Calculated properties

Q: What does HSE06 on r2SCAN geometries give for a Ga atom (bonded to 5 O at 1.86 to 2.14 Å) in amorphous In-Ga-Zn-O (In:Ga:Zn = 4:2:3) (undefected host, quenched structure no. 3) (remark: such values missed their lab check; a learned potential made the glass)?
A: The ⁷¹Ga NMR quadrupolar coupling parameter C_Q is -18.9 MHz.

Task: estimate the r2SCAN+rVV10 result for the reaction Hf-O + H2O → Hf-OH + H-O of one molecule with one Hf-O bond in amorphous phase of HfSiO<sub>4</sub> (at a typical 2.07 Å bond making Hf–O–Hf angles of 98° and 138°, target Hf bonded to 6 O, leaving O to 3 Hf) (remark: not checked against measurements; a learned potential made the glass; other bonds change too; the search is unsure in glasses with a metal).
Answer: energy of the molecular precursor state relative to the gas-phase molecule plus the empty glass -1.27 eV

Task: estimate the HSE06-D3(BJ)//r2SCAN+rVV10 result for the reaction Sr* + F* + H(Me2amd)(g) → Sr(Me2amd)* + HF(g) (Me2amd = N,N'-dimethylacetamidinate) at a top Sr atom (originally bonded to 7 F) on (111) facet of SrF<sub>2</sub> (cell area 1.29 nm²) (remark: not checked against measurements).
Answer: reaction energy of the ligand's uptake 1.21 eV

Q: What does transition-state theory on rev-vdW-DF2//r2SCAN+rVV10 give for the reaction O-H* + MoOCl4 → O-MoOCl3* + HCl at a full inhibitor layer of (dimethylamino)trimethylsilane (bound by SiMe3(NMe2) + H* → SiC3H9* + C2H7N; 2.8 per nm²) on amorphous SiO<sub>2</sub> with 4.1 OH/nm² (1.45 nm² surface unit cell, gas-phase pressure of 10 Pa) (remark: not checked against measurements; one patch of a glass that a learned potential made; the slab has a lower form; with estimated vibrations)?
A: The activation energy of the reaction from the adsorbed state, from the local Arrhenius slope at 400 °C is 2.24 eV, the common logarithm of the forward reaction rate coefficient (per second, from the adsorbed state) at 400 °C is -5.0, the log10 of the reverse rate constant in s⁻¹ at 400 °C is 3.5 and the log10 of the reaction probability per surface collision at 400 °C is -19.3.

Task: estimate the PBE0-D3(BJ) on r2SCAN+rVV10 geometries result for the reaction Si-N + H2O → Si-OH + H-N of one molecule with one Si-N bond in amorphous phase of Si<sub>4</sub>O<sub>5</sub>N<sub>2</sub> (for a single 1.75 Å bond selected for its low transition-state energy, attacked Si coordinated by 2 O and 2 N, leaving N by 3 Si at 115° and 129° to that bond) (remark: not checked against measurements; a learned potential made the glass).
Answer: energy of the molecular precursor state relative to the gas-phase molecule plus the empty glass -0.57 eV

Q: What does RPBE//rev-vdW-DF2 give for conversion of one Mo(CH<sub>2</sub>CHCH<sub>2</sub>)<sub>4</sub>(g) with 12 H<sub>2</sub>O<sub>2</sub>(g) to Mo(s), releasing 12 CO<sub>2</sub>(g) and 22 H<sub>2</sub>(g) (remark: this method missed its lab check, putting depositions too far uphill)?
A: The electronic energy of reaction is -33.18 eV, the free energy of reaction, ΔG<sub>r</sub>, at 200 °C and a partial pressure of 1 bar for each gas is -49.33 eV, the free energy of reaction, ΔG<sub>r</sub>, at 300 °C and a partial pressure of 1 bar for each gas is -51.83 eV and the free energy of reaction, ΔG<sub>r</sub>, at 400 °C and a partial pressure of 1 bar for each gas is -54.36 eV.

Q: What does r2SCAN+rVV10//rev-vdW-DF2 give for CH<sub>2</sub>NH* → CHNH* + H* on the Si-terminated Mo<sub>5</sub>Si<sub>3</sub>(110) surface (remark: the same calculation in rev-vdW-DF2 missed its lab check)?
A: The activation energy (E<sub>a</sub>) relative to the adsorbed reactant state is 1.22 eV and the E<sub>TS</sub> − E(gas-phase reactant) is -1.22 eV.

Task: estimate the RPBE//rev-vdW-DF2 result for Al(N(CH3)3) adsorbed on Al-terminated Al3Ti(110) (remark: the same calculation in rev-vdW-DF2 missed its lab check).
Answer: formation energy ΔE<sub>f</sub> with respect to solid aluminum and gaseous CH<sub>4</sub>, NH<sub>3</sub> and H<sub>2</sub> 2.94 eV